Task: estimate the HSE06 hybrid DFT result for LiSb3O4Cl2 (space group Amm2) (+1% biaxial strain in the (100) plane).
Answer: longest distance from Li to its first shell of neighbours 2.067 Å and strain normal to the (100) plane -0.151 %